{"compound": "Li–O complex in Al27Ga9N36", "method": "VASP (PBE+U)", "energy level above the valence-band maximum (VBM) [eV]": 1.254, "capture barrier for holes [eV]": 0.166, "decimal logarithm of the coefficient of hole capture [cm³/s]": -6.51, "deep-level transient spectroscopy (DLTS) peak temperature [K]": 549}
{"compound": "HgO2Tl2", "space_group": "I4/mmm", "method": "r2SCAN+rVV10", "formation energy [eV per atom]": -0.50}